Computed values

| formula | symmetry | method | remark | magnetization M [μ_B/atom] | measured |
|---|---|---|---|---|---|
| Al2 Se4 Zn1 | #82 | HSE | - | 0.00 | - |
| Mn2 S3 Se1 Sn1 | #38 | HSE | - | 0.00 | - |
| Cl2 Hg3 Te2 | #199 | HSE06+D3 | - | 0.00 | - |
| Ni1 Pt1 Sc4 | #11 | r²SCAN | - | 0.00 | - |
| Bi2 La1 Li1 Rb2 | #115 | r²SCAN | - | 0.00 | - |
| C1 Mo2 Si2 Sm1 | #123 | r²SCAN | 4f moments left out | 0.00 | - |
| Co1 Ni1 O6 Te2 | #143 | r²SCAN+U | - | 0.00 | - |
| P1 S4 Sc1 Th2 | #26 | r²SCAN | - | 0.00 | - |
| B4 Rh1 Y1 | #65 | r²SCAN | - | 0.00 | - |
| Cs2AgSbBr6 double perovskite | Fm-3m | HSEsol | - | 0.00 | - |
| filled skutterudite BaOs₄As₁₂ | - | r²SCAN | - | 0.00 | - |
| Cr2 O4 Sr1 | #227 | GGA-PBE | - | 0.86 | - |
| Al3 Rh4 Sc1 | #139 | r²SCAN | - | 0.00 | - |
| Ga1 Li5 Se4 | #121 | HSEsol | - | 0.00 | - |
| I1 Mn1 Na1 O6 | #149 | r²SCAN | - | 0.00 | - |
| Sr2Al2O5 | Ima2 | r²SCAN | - | 0.00 | - |
| Sb1 Ti1 U1 | #129 | GGA-PBE | - | 0.00 | - |
| epsilon-Ag₃Sn | - | r²SCAN | - | 0.00 | - |
| F4 Fe2 Mn1 O2 | #60 | r²SCAN+U | - | 0.00 | - |
| Cs1 I3 Sc1 | #194 | rev-vdW-DF2 | - | 0.00 | - |
| Co1 Cr4 Mg1 O8 | #216 | r²SCAN+U | - | 0.21 | - |
| F5 O1 Sn2 | #12 | r²SCAN+rVV10 | - | 0.00 | - |
| pyrochlore Lu₂V₂O₇ | #227 | r²SCAN+U+rVV10 | - | 0.18 | saturation moment per atom 0.169 μB (pyrochlore, 4.2 K) |
| Mn1 O4 Rh1 Zn1 | #74 | r²SCAN | - | 0.00 | - |